[PBEsol] orthorhombic TaNb₂Mo₃ (Amm2, No. 38), (010) surface, 8.0 Å thick film: surface energy per unit area = 3.33 J m-2